scalar-relativistic PBE0 gives an isolated pair of neutral Sr and Sb atoms (lowest electronic state found, relative to the separate atoms) (remark: not checked against measurements) an interaction energy (2.2 Å apart) of 2.148 eV, an interaction energy (2.4 Å apart) of 0.447 eV, an interaction energy (2.6 Å apart) of -0.537 eV and an interaction energy (2.8 Å apart) of -0.995 eV.
rev-vdW-DF2 predicts that C2H6 on Mo(110) has a longest C-H bond length within the adsorbate of 1.11 Å and a C-C bond length within the adsorbate of 1.52 Å.
detailed balance with unit sticking on optB88-vdW//rev-vdW-DF2 predicts that H2O on Ru(10-15) (remark: the same calculation in rev-vdW-DF2 missed its lab check on binding energies) has a log10 of the desorption rate constant in s⁻¹ (200 °C) of 6.7, a log10 of the desorption rate constant in s⁻¹ (300 °C) of 8.1 and a log10 of the desorption rate constant in s⁻¹ (400 °C) of 9.0.
ωB97M-V/SMD//B3LYP-D4 with 12 explicit outer waters plus a DLPNO-CCSD(T) correction found without them gives the proton dissociation step [Ru(C3H4N2)(H2O)5]^2+ <=> [Ru(C3H4N2)(OH)(H2O)4]^+ + H^+ in water (ligand, in any protonation state: pyrazole) (remark: the same calculation in ωB97M-V/SMD missed its lab check; the method's mean absolute error on like measurements is 1.9 log units) a pKa at 25 °C of 8.3.
ωB97M-V//ωB97X-D3(BJ) gives gaseous RuMeF2⁺ (quintet, cation of: difluoro(methyl)ruthenium) (remark: the singlet is spin-contaminated, so the true gap may differ much; a ground state's spin is unsure) an electronic energy of the singlet relative to the quintet of 0.41 eV.
ωB97M-V//PBE0-D3(BJ) predicts that the gas-phase reaction ZrBr2 → ZrBr + Br (remark: not checked against measurements; a ground state's spin is unsure; spin-orbit coupling is treated only roughly) has a bond dissociation enthalpy at 298 K of 445.9 kJ/mol, a Gibbs energy of reaction at 298 K and 1 bar of 413 kJ/mol, a Gibbs energy of reaction at 500 K and 1 bar of 390 kJ/mol and a Gibbs energy of reaction at 700 K and 1 bar of 366 kJ/mol.
DD-PBE0 on HSE06 geometries gives the H_i–C_N center in beta-silicon nitride (space group No. 176) (charge -1, spin 1/2, on the N site with 3 Si at a mean 1.74 Å, about Cs symmetry, nucleus: Si with 4 N at 1.73 to 1.84 Å, with the most spin, mean of 2 alike) (remark: this charge is never the stable one; the isotropic part lacks core polarization) an isotropic ²⁹Si hyperfine coupling a of -50.5 MHz and an axial ²⁹Si hyperfine coupling b (A∥ = a + 2b) of -20.6 MHz.
HSE06 on r2SCAN+rVV10 geometries gives held-flat layered hexagonal Al0.83Sc0.17N with 12.5% O substituting on the anion sublattice and 4.17% charge-compensating vacancies on the cation sublattice (zero external stress, random alloy modelled by one Al38Sc8N42O6 SQS) (remark: not checked against measurements) a highest filled level relative to the wurtzite phase's (aligned at the anions) of 0.37 eV and a lowest empty level relative to the wurtzite phase's (aligned at the anions) of -0.20 eV.
LAK on r2SCAN geometries gives a Ga atom (with a share of the trapped electrons; neighbours O at 1.87, 1.87 and 1.98 Å; nearest metal In at 2.71 Å; 2.09 Å from the defect) at an O vacancy holding one H (charge -1; as H on metal; the missing O was bonded to 1 Ga and 2 Zn; nearest metals Zn at 2.0 Å, Zn at 2.0 Å, Ga at 2.1 Å, In at 2.6 Å and Ga at 3.3 Å) in non-crystalline In–Ga–Zn oxide with [In]:[Ga]:[Zn] = 5:1:3 (remark: such values missed their lab check; a learned potential made the glass; metals trap two of the electrons, and in HSE06 such forms are almost never as stable as charge +1; the sign means little, as η is near 1) a quadrupole coupling C_Q of ⁷¹Ga of 15.5 MHz and a field-gradient asymmetry η of 0.81.
RPBE-D3//r2SCAN+rVV10 gives AlMe3 adsorbed on fluorinated α-Al2O3(0001), with 5.1 terminal F and 5.1 bridging F per nm² (molecular adsorption, coverage 0.73 nm⁻²) (remark: not checked against measurements; partly dissociated, with a bond stretched by over 18%; counts from the monomer, though the vapour can be largely dimers; at best metastable, as a reacted form is lower in r2SCAN+rVV10) an adsorption energy (negative if bound) of -1.37 eV.
r2SCAN+rVV10 gives the reaction Se-Se + HF → Se-F + H-Se of one molecule with one Se-Se bond in a-GeSe2 (at one 2.36 Å bond picked as typical, with the attacked Se bonded to 1 Se and 1 Ge, and the leaving Se to 1 Ge and 1 Se at an angle of 98° to the bond) (remark: a learned potential made the glass; the attacked bond doesn't fully break; a higher saddle may lie on the way) a zero-point correction to the transition-state energy (relative to the free gas and the empty glass) of -0.03 eV.
r2SCAN-D4/SMD//B3LYP-D4 gives F⁻-assisted hydrolysis of the Si–N bond in the silicon nitride cluster model Si(NHSiH3)3-NH2 in aqueous solution (with 3 extra explicit water molecules and 1 M etchant, via an associative route) (remark: this method missed its lab check; the change with temperature is unreliable; ωB97M-V's Si-N barriers are far below those from measured etch rates) a log10 of the Eyring rate per bond in s⁻¹ (80 °C, 1 mol/L of etchant) of -2.4.
rev-vdW-DF2 on r2SCAN+rVV10 geometries predicts that the reaction Hf-O + H2O → Hf-OH + H-O of one molecule with one Hf-O bond in a-Hf2Si2O5N2 (minimum from a search over such bonds) (remark: the same calculation in r2SCAN+rVV10 missed its lab check on reaction energies; a learned potential made the glass; the search is unsure in glasses with a metal; the attacked bond doesn't fully break) has a reaction energy (from the free gas and the empty glass, negative if favourable) of -2.25 eV.
PBEsol predicts that Au diffusion along the Σ5 (210)[001] symmetric tilt grain boundary in fcc Cu (remark: the same calculation in r2SCAN missed its lab check) has an energy of the substitutional Au above the most stable state of Au there of 0.00 eV, an energy of the pair of substitutional Au and a vacancy on Cu sites above the most stable state of Au there of 0.28 eV and an energy of the Au interstitial or interstitialcy above the most stable state of Au there of 0.30 eV.
RPBE//PBE0-D3(BJ) predicts that the gas-phase reaction AlH(CH3)2 → Al(CH2)(CH3) + H2 (remark: the same calculation in ωB97M-V missed its lab check on main-group barriers) has an activation enthalpy at 298 K (one step) of 260.3 kJ/mol.
rev-vdW-DF2//r2SCAN+rVV10 gives the reaction Ru(EtCp)2 → C14H17Ru* + H* (by C-H scission; Ru(EtCp)2 = bis(ethylcyclopentadienyl)ruthenium) on bare WC(0001), ending in W (A = 0.88 nm² per cell) (remark: r2SCAN+rVV10 missed its lab check on barriers; crowded by its periodic images; the adsorbed molecule has a nearly broken bond) an activation barrier (from the adsorbed state) of 0.55 eV.
CCSD(T)//ωB97X-D3(BJ) gives the gas-phase ion-pair formation e⁻ + CH3CHFCH3 → iPr⁺ + F⁻ + e⁻ (parent molecule: 2-fluoropropane) (remark: not checked against measurements) a thermochemical threshold energy at 0 K of 8.96 eV.
r2SCAN ΔSCF on r2SCAN+rVV10 geometries predicts that a Cl atom (bonded to Al and 2 Ru of the surface) of reacted SiCl2 (split into ClSi (on Al and Ru) and Cl (on Al and Ru)) on clean RuAl(110) slab (at a coverage of 1.00/nm²) (remark: its lab check passed, but had no case like this; other products may be lower) has a core-level Cl 2p3/2 binding energy (from the Fermi level, calibrated to one measured line) of 198.82 eV.
ωB97M(2)//PBE0-D3(BJ) predicts that the gas-phase reaction GaMe2(NHMe) → GaHMe2 + HN=CH2 (remark: not checked against measurements) has a reaction enthalpy at 298 K of 158.9 kJ/mol.
ωB97M-V without VV10//ωB97X-D3(BJ) predicts that gaseous Ge(NMe2)4 (name: tetrakis(dimethylamino)germane) has a dipole moment of 0.00 D.
transition-state theory on rev-vdW-DF2//r2SCAN+rVV10 predicts that the reaction O-H* + MoCp2H2 → O-MoH2(C5H5)* + CpH (MoCp2H2 = bis(cyclopentadienyl)dihydridomolybdenum) on methylated amorphous SiO2 with 2.8 Si-CH3/nm² and 1.4 OH/nm² (model of SiOCH) (1.45 nm² slab cell, gas phase at 10 Pa) (remark: this method missed its lab check on sticking probabilities; one patch of a glass that a learned potential made; the slab may have a lower form) has a log10 of the net rate per site in s⁻¹, ignoring competing reactions (150 °C) of -13.1, a log10 of the net rate per site in s⁻¹, ignoring competing reactions (250 °C) of -10.9, a log10 of the net rate per site in s⁻¹, ignoring competing reactions (350 °C) of -9.4 and a log10 of the net rate per site in s⁻¹, ignoring competing reactions (450 °C) of -8.3.
optB88-vdW//rev-vdW-DF2 predicts that the reaction NH3* → NH2* + H* on Ir(111) precovered with 13.6 F per nm² (1.03 nm² cell) (remark: not checked against measurements) has a reaction energy (each species adsorbed separately) of 1.45 eV.
HSE06 (relaxed in HSE06) predicts that the N_O defect in a-In-Ga-O (In/Ga = 1/5) (O site originally coordinated by three Ga at 1.91, 2.06 and 2.07 Å and one In at 2.33 Å) (remark: a learned potential made the glass; not checked against measurements, and a related check on crystals missed; the RPA puts such levels lower in energy; one site in one model) has a transition level below conduction band (+1/-1) of 1.67 eV.
RPBE + Boltzmann transport gives NbAu2 (space group P6/mmm) (remark: the same calculation in r2SCAN missed its lab check; the lattice has imaginary phonons at 295 K in one or more functionals) a phonon-limited resistivity at 373 K (along a) of 40.7 μΩ cm, a phonon-limited resistivity at 373 K (along c) of 20.6 μΩ cm and a phonon-limited resistivity at 373 K (averaged over directions) of 30.7 μΩ cm.